Calculated properties

HfTiNb2N4 in P2/m, no. 10
functional: GGA-PBE
density of states N(E) averaged over approximately EF ± 0.4 eV: 0.415 states/eV per atom

SnMoNi6 in Pmm2, no. 25, m/n superlattice, m = 1, n = 1
functional: r²SCAN
density of states N(E) averaged over approximately EF ± 0.4 eV: 0.804 states/eV per atom

Mo2As2O in R-3m, no. 166
functional: r²SCAN
density of states N(E) averaged over approximately EF ± 0.4 eV: 0.669 states/eV per atom

HfTiV2C2N2 in P4/mmm, no. 123, m/n superlattice, m = 2, n = 2
functional: GGA-PBE
density of states N(E) averaged over approximately EF ± 0.4 eV: 0.594 states/eV per atom

MoWN2 in P3m1, no. 156, m/n superlattice, m = 2, n = 2
functional: r2SCAN+rVV10
density of states N(E) averaged over approximately EF ± 0.4 eV: 0.338 states/eV per atom

NiPt2 in Fm-3m, no. 225
functional: RPBE
density of states N(E) averaged over approximately EF ± 0.4 eV: 1.315 states/eV per atom
spin polarization around the Fermi energy: -31.11 %
largest atomic spin magnetic moment: 0.889 μ_B

In2NSb in P-4m2, no. 115
functional: GGA-PBEsol
density of states N(E) averaged over approximately EF ± 0.4 eV: 0.443 states/eV per atom

Y2In in P63/mmc
functional: GGA-PBEsol
remark: doubtful
density of states N(E) averaged over approximately EF ± 0.4 eV: 1.096 states/eV per atom

LaGdGe2Sn2 in I-4m2, no. 119, m/n superlattice, m = 1, n = 1
functional: GGA-PBE
remark: doubtful
density of states N(E) averaged over approximately EF ± 0.4 eV: 0.881 states/eV per atom
spin polarization around the Fermi energy: -47.56 %

PtAu in Cmme, no. 67, m/n superlattice, m = 2, n = 2
functional: GGA-PBEsol
remark: doubtful
density of states N(E) averaged over approximately EF ± 0.4 eV: 0.712 states/eV per atom

HfTiCN in P3m1, no. 156
functional: SCAN
density of states N(E) averaged over approximately EF ± 0.4 eV: 0.340 states/eV per atom

ZrWN2 in P-6m2, no. 187
functional: GGA-PBEsol
density of states N(E) averaged over approximately EF ± 0.4 eV: 0.399 states/eV per atom

BaSrPt2As2 in P-6m2, no. 187, m/n superlattice, m = 4, n = 4
functional: LDA
remark: doubtful: differences from other cells or methods may come from unequal k-meshes, smearings or other settings
density of states N(E) averaged over approximately EF ± 0.4 eV: 0.564 states/eV per atom

HfZr3N4 in Cmmm, no. 65
functional: GGA-PBEsol
density of states N(E) averaged over approximately EF ± 0.4 eV: 0.322 states/eV per atom

TaVCN in Pmm2, no. 25, m/n superlattice, m = 2, n = 2
functional: GGA-PBE
density of states N(E) averaged over approximately EF ± 0.4 eV: 0.572 states/eV per atom

HfZrNbN3 in P3m1, no. 156
functional: RPBE
density of states N(E) averaged over approximately EF ± 0.4 eV: 0.363 states/eV per atom

Ta2W2CN in P2/m, no. 10
functional: GGA-PBEsol
density of states N(E) averaged over approximately EF ± 0.4 eV: 0.445 states/eV per atom

HfWN2 in P-6m2, no. 187
functional: r²SCAN
density of states N(E) averaged over approximately EF ± 0.4 eV: 0.306 states/eV per atom

MoVTe2Se2 in P3m1, no. 156
functional: LDA
density of states N(E) averaged over approximately EF ± 0.4 eV: 0.415 states/eV per atom
spin polarization around the Fermi energy: -15.27 %
largest atomic spin magnetic moment: 0.588 μ_B

ThPS in P4/nmm, no. 129
functional: vdW-DF-cx
remark: doubtful: the cells may differ in a second way, such as a distortion that only some of them made, so their differences needn't come from the stated change
density of states N(E) averaged over approximately EF ± 0.4 eV: 0.332 states/eV per atom

Ba2TaSnO6 in P4/mmm, no. 123, m/n superlattice, m = 1, n = 1
functional: r²SCAN
remark: doubtful
density of states N(E) averaged over approximately EF ± 0.4 eV: 0.126 states/eV per atom

In3AlN2Sb2 in Pmm2
functional: LDA
density of states N(E) averaged over approximately EF ± 0.4 eV: 0.333 states/eV per atom

Be4CuMg in F-43m
functional: GGA-PBEsol
density of states N(E) averaged over approximately EF ± 0.4 eV: 0.213 states/eV per atom

PdRh in Pmmn, no. 59, m/n superlattice, m = 2, n = 2
functional: LDA
density of states N(E) averaged over approximately EF ± 0.4 eV: 1.521 states/eV per atom

CrMoN2 in P63/mmc, no. 194
functional: GGA-PBE
density of states N(E) averaged over approximately EF ± 0.4 eV: 0.600 states/eV per atom

HfZrCoP in P-1, 2 + 2 superlattice
functional: GGA-PBEsol
density of states N(E) averaged over approximately EF ± 0.4 eV: 0.792 states/eV per atom

Ag in Fm-3m
functional: GGA-PBE
density of states N(E) averaged over approximately EF ± 0.4 eV: 0.266 states/eV per atom
directionally averaged bare plasma frequency: 9.093 eV
direction-averaged ρλ: 8.680 10⁻¹⁶ Ω m²
experiment: plasma energy = 9.01 eV

WHfO4 in Cmmm, no. 65
functional: GGA-PBE
density of states N(E) averaged over approximately EF ± 0.4 eV: 0.638 states/eV per atom

Ga4PAsBi2 in Cm, no. 8
functional: GGA-PBEsol
density of states N(E) averaged over approximately EF ± 0.4 eV: 0.144 states/eV per atom

FeCoPdNi in R3m, no. 160
functional: GGA-PBEsol
density of states N(E) averaged over approximately EF ± 0.4 eV: 1.243 states/eV per atom
spin polarization around the Fermi energy: -65.65 %
largest atomic spin magnetic moment: 2.725 μ_B

PtAg4 in R-3m
functional: GGA-PBE
density of states N(E) averaged over approximately EF ± 0.4 eV: 0.331 states/eV per atom

LaPd2Ge2 in I4/mmm, no. 139
functional: r²SCAN
density of states N(E) averaged over approximately EF ± 0.4 eV: 0.527 states/eV per atom